Computed values

Task: estimate the MACE-MPA-0 (machine-learned potential) result for CoCu (P3̄m1, #164).
Answer: E_form 0.06 eV per atom